DFT results

* α-AlF$_{3}$: r2SCAN meta-GGA (remark: doubtful) direction-averaged hole mass m$_{h}$ (harmonic mean) 3.269 mₑ